{"compound": "Si-Si bond oxidation by CH3CO3H with HF in aqueous solution, Si(SiH3)2F-SiH3 cluster model of silicon", "system": "stepwise oxidation mechanism, with 3 additional explicit waters, etchant as a preformed complex at 1 M", "method": "LC-ωPBE-D3(BJ)/SMD//B3LYP-D4", "remark": "this method missed its lab check; in ωB97M-V/SMD it lies below a neighboring minimum, so is no barrier from that side", "Gibbs energy of activation for TS1 measured from the separated reactants (Si-O formation and H transfer, 25 °C) [kJ mol⁻¹]": 36.8}
{"compound": "aqueous cleavage of the Si-Si bond of Si(OH)3-SiH2PH2 (a cluster model of phosphorus-doped silicon) by water", "system": "associative mechanism, in pure water, 3 extra water molecules treated explicitly", "method": "ωB97M-V/C-PCM//B3LYP-D4", "remark": "this method missed its lab check; in ωB97M-V/SMD it lies below a neighboring minimum, so is no barrier from that side", "relative Gibbs energy of TS1 (Si-O formation, 25 °C, separated reactants taken as zero) [kJ mol⁻¹]": 54.7, "Gibbs energy ΔG of transition state 3 (involving 2 hydrogen transfers) at 25 °C referenced to the reactants at infinite separation [kJ mol⁻¹]": 71.5}
{"compound": "the aqueous cleavage of the Ge-Ge bond of Ge(GeH3)(OH)F-GeH3 (a cluster model of germanium) by HF", "system": "3 further explicit waters, etchant at 1 mol/L, associative path", "method": "ωB97M-V/C-PCM//B3LYP-D4", "remark": "this method missed its lab check; in ωB97M-V/SMD it lies below a neighboring minimum, so is no barrier from that side", "Gibbs energy of activation for TS1 measured from the separated reactants (Ge-F formation and H transfer, 25 °C) [kJ mol⁻¹]": 30.1, "Gibbs free energy of TS3 (H transfer) relative to the separated reactants at 25 °C [kJ mol⁻¹]": 134.0}
{"compound": "aqueous oxidation of the Si-B bond of SiF3-BH3⁻ (a cluster model of boron-doped silicon) by peracetic acid", "system": "extra explicit H2O: 3, etchant: 1 mol/L, reaction type: multistep oxidation", "method": "ωB97M-V/C-PCM//B3LYP-D4", "remark": "this method missed its lab check; in ωB97M-V/SMD it lies below a neighboring minimum, so is no barrier from that side", "free energy of TS1 with respect to the isolated reactants at 25 °C (Si–O formation with 2 H transfers) [kJ mol⁻¹]": 110.0}
{"compound": "SiF3–NHBH2 + H2O (aqueous Si–N cleavage assisted by H3PO4, SiBN cluster model)", "system": "3 extra explicit H2O, [etchant] = 1 M, associative pathway", "method": "ωB97M-V/SMD//B3LYP-D4", "remark": "this method missed its lab check; no saddle was found, so a constrained structure stands in for it", "relative Gibbs energy of TS1 (Si-O formation, 25 °C, separated reactants taken as zero) [kJ mol⁻¹]": 50.3}
{"compound": "reaction of the F⁻ anion with Sn(OH)3–OSn(OH)3 (model compound for SnO2) that cleaves the Sn–O linkage in water", "system": "3 additional explicit waters, etchant concentration 1 mol/L, via initial coordination of the entering group to the metal", "method": "ωB97M-V/C-PCM//B3LYP-D4", "remark": "this method missed its lab check; includes the metal's uptake of water; the metal may hold too few waters; forms with a further bridge, which can be much lower, were left out", "Gibbs energy of activation for TS1 measured from the separated reactants (Sn-F formation and H transfer, 25 °C) [kJ mol⁻¹]": -82.7, "relative Gibbs energy ΔG of the intermediate (bond uncleaved, incoming non-water group bound to the metal, 25 °C, separated reactants as zero) [kJ mol⁻¹]": -142.2, "Gibbs free energy of TS2 (Sn–O bond cleavage) relative to the separated reactants at 25 °C [kJ mol⁻¹]": -99.5}
{"compound": "H2O2 oxidation of the Si–H bond of the Si model cluster SiH(SiH3)2–H in water", "system": "extra explicit H2O: 4, etchant: 1 mol/L, reaction type: multistep oxidation", "method": "PBE0-D3(BJ)/SMD//B3LYP-D4", "remark": "this method missed its lab check; in ωB97M-V/SMD it lies below a neighboring minimum, so is no barrier from that side", "free energy of TS1 with respect to the isolated reactants at 25 °C (Si–O formation with 2 H transfers) [kJ mol⁻¹]": 89.0}
{"compound": "H3O⁺-assisted cleavage of the Si–O bond by H3PO4 in water for the Si(OH)2F-OSiH3 cluster model of SiO2", "system": "extra explicit H2O: 3, etchant: 1 mol/L, preassociated, mechanism: associative", "method": "r2SCAN-D4/SMD//B3LYP-D4", "remark": "this method missed its lab check", "relative Gibbs energy of TS1 (Si-O formation, 25 °C, separated reactants taken as zero) [kJ mol⁻¹]": 49.5, "G_rel of the 1st intermediate (adduct, T = 25 °C, referenced to separated reactants) [kJ mol⁻¹]": 28.5, "Gibbs free energy of the second intermediate (adduct) relative to the separated reactants at 25 °C [kJ mol⁻¹]": 66.3, "Gibbs free energy change from the separated reactants to the product complex at 25 °C [kJ mol⁻¹]": 32.6}
{"compound": "aqueous oxidation of the Si-Si bond of SiH2-SiH2 in the ring SiH2(SiH2)5 (a cluster model of amorphous silicon) by H2O2", "system": "extra explicit H2O: 3, etchant: 1 mol/L, reaction type: multistep oxidation", "method": "ωB97M-V/C-PCM//B3LYP-D4", "remark": "this method missed its lab check; in ωB97M-V/SMD it lies below a neighboring minimum, so is no barrier from that side", "free energy of TS1 with respect to the isolated reactants at 25 °C (Si–O formation with 2 H transfers) [kJ mol⁻¹]": 114.3}
{"compound": "rupture of the Si–N linkage of the SiF2-NH moiety in a ring-shaped silicon nitride model cluster, SiF2NH(SiH2NH), by the HF2⁻ ion in water", "system": "3 extra explicit H2O, [etchant] = 1 M, associative pathway", "method": "DLPNO-CCSD(T)/CBS//B3LYP-D4 plus ωB97M-V/SMD solvation", "remark": "this method missed its lab check; in ωB97M-V/SMD it lies below a neighboring minimum, so is no barrier from that side", "relative Gibbs energy of TS1 (Si-F formation, 25 °C, separated reactants taken as zero) [kJ mol⁻¹]": 29.6}
{"compound": "attack of aqueous F⁻, accompanied by NH4⁺, on SiGe (modeled by the GeH3-SiH3 cluster) with rupture of the Ge–Si bond", "system": "3 extra explicit H2O, [preassociated etchant] = 1 M, direct route, no adduct", "method": "DLPNO-CCSD(T)/CBS//B3LYP-D4 plus ωB97M-V/SMD solvation", "remark": "this method missed its lab check; no saddle was found, so a constrained structure stands in for it", "relative Gibbs free energy of TS1 (Ge-F bond making, Ge-Si bond breaking, 25 °C, separated reactants = 0) [kJ mol⁻¹]": 173.8, "Gibbs free energy of TS2 (Ge–O bond formation) relative to the separated reactants at 25 °C [kJ mol⁻¹]": 177.0}
{"compound": "cleavage of the Si-N bond in SiF3-N(SiH3)2 (a Si3N4 model cluster) by aqueous F⁻", "system": "6 extra explicit H2O, [etchant] = 1 M, associative pathway", "method": "ωB97M-V/SMD//B3LYP-D4", "remark": "this method missed its lab check; no saddle was found, so a constrained structure stands in for it", "relative Gibbs energy of TS1 (Si-F formation, 25 °C, separated reactants taken as zero) [kJ mol⁻¹]": 17.7}
{"compound": "aqueous cleavage of the Si-Si bond of SiF2-Si on an edge of a ten-atom silicon cage capped with H, as on a (100) face (a cluster model of silicon), by OH⁻ with N(CH3)4⁺", "system": "extra explicit H2O: 3, etchant: 1 mol/L, preassociated, mechanism: associative", "method": "PBE0-D3(BJ)/SMD//B3LYP-D4", "remark": "this method missed its lab check; no saddle was found, so a constrained structure stands in for it", "Gibbs energy of activation for TS1 measured from the separated reactants (Si-O formation and H transfer, 25 °C) [kJ mol⁻¹]": 40.8}
{"compound": "NH3-mediated hydrolytic Ge–Ge scission of GeH(OH)2-GeH3, a cluster model for germanium, in water", "system": "3 extra explicit H2O, [etchant] = 1 M, associative pathway", "method": "ωB97M-V/SMD//B3LYP-D4", "remark": "this method missed its lab check; in ωB97M-V/SMD it lies below a neighboring minimum, so is no barrier from that side", "Gibbs energy of activation for TS1 measured from the separated reactants (Ge-O formation and H transfer, 25 °C) [kJ mol⁻¹]": 55.8}
{"compound": "the aqueous oxidation of the Si-Si bond of Si(OH)3-Si(OH)3 (a cluster model of silicon) by H2O2", "system": "3 further explicit waters, etchant at 1 mol/L, multistep oxidation", "method": "ωB97M-V/SMD//B3LYP-D4", "remark": "this method missed its lab check; in ωB97M-V/SMD it lies below a neighboring minimum, so is no barrier from that side", "Gibbs energy of activation for TS1 measured from the separated reactants (Si-O formation and H transfer, 25 °C) [kJ mol⁻¹]": 72.3}
{"compound": "Si–Ge bond oxidation in Si(OH)F2-GeH3 (SiGe model cluster) by aqueous HO2⁻", "system": "extra explicit H2O: 3, etchant: 1 mol/L, reaction type: multistep oxidation", "method": "LC-ωPBE-D3(BJ)/SMD//B3LYP-D4", "remark": "this method missed its lab check; no saddle was found, so a constrained structure stands in for it", "relative Gibbs energy of TS1 (Si-O formation, 25 °C, separated reactants taken as zero) [kJ mol⁻¹]": 17.2}
{"compound": "Ge-Ge bond scission of the native-oxide-covered Ge model cluster Ge(OGeH3)2(GeH3)-GeH3 by HF2⁻ in water", "system": "1 M etchant, +3 explicit H2O, direct reaction, no adduct formed", "method": "PBE0-D3(BJ)/SMD//B3LYP-D4", "remark": "this method missed its lab check; no saddle was found, so a constrained structure stands in for it", "G_rel of the first TS (Ge-F forming, Ge-Ge breaking) at 25 °C, referenced to the free reactants [kJ mol⁻¹]": 119.5}
{"compound": "reaction of the F⁻ anion with SiF3–Ge(SiH3)3 (model compound for SiGe) that cleaves the Si–Ge linkage in water", "system": "3 extra explicit H2O, [etchant] = 1 M, associative pathway", "method": "PBE0-D3(BJ)/SMD//B3LYP-D4", "remark": "this method missed its lab check; no saddle was found, so a constrained structure stands in for it", "relative Gibbs energy of TS1 (Si-F formation, 25 °C, separated reactants taken as zero) [kJ mol⁻¹]": 33.6}
{"compound": "aqueous cleavage of the Ge-Ge bond of Ge(OGeH3)2(GeH3)-GeH3 (a cluster model of germanium under its native oxide) by F⁻", "system": "1 M etchant, +3 explicit H2O, direct reaction, no adduct formed", "method": "ωB97M-V/C-PCM//B3LYP-D4", "remark": "this method missed its lab check; no saddle was found, so a constrained structure stands in for it", "G_rel of the first TS (Ge-F forming, Ge-Ge breaking) at 25 °C, referenced to the free reactants [kJ mol⁻¹]": 113.4}
{"compound": "aqueous oxidation of the Si-H bond of Si(SiH3)(PH2)(OH)-H (a cluster model of silicon with phosphorus) by peracetic acid", "system": "extra explicit H2O: 3, etchant: 1 mol/L, reaction type: multistep oxidation", "method": "ωB97M-V/C-PCM//B3LYP-D4", "remark": "this method missed its lab check; in ωB97M-V/SMD it lies below a neighboring minimum, so is no barrier from that side", "Gibbs energy of activation for TS1 measured from the separated reactants (Si-O formation and H transfer, 25 °C) [kJ mol⁻¹]": 75.5}
{"compound": "Si–Si bond cleavage in the silicon cluster model Si(SiH3)2F-SiH3 by HF2⁻ in the presence of NH4⁺ in aqueous solution", "system": "extra explicit H2O: 3, etchant: 1 mol/L, preassociated, mechanism: associative", "method": "PBE0-D3(BJ)/SMD//B3LYP-D4", "remark": "this method missed its lab check; no saddle was found, so a constrained structure stands in for it", "Gibbs energy of activation for TS1 measured from the separated reactants (Si-F formation and H transfer, 25 °C) [kJ mol⁻¹]": 47.8}